DFT results

WC gives L12 NiFe3 (+1% uniaxial strain along [001]) a net moment of 1.4 μB/atom.

GGA-PBE predicts that CoVB3 [Cmcm] has a net moment of 0.0 μB/atom.

PBE0 gives HfSn2SiO8 [Cmm2] (on the lattice of Sn2GeSiO8) a calculated smallest direct gap of 5.356 eV.

r²SCAN predicts that HfTiCN [P4/mmm] has an energy of formation of -1.5 eV/atom.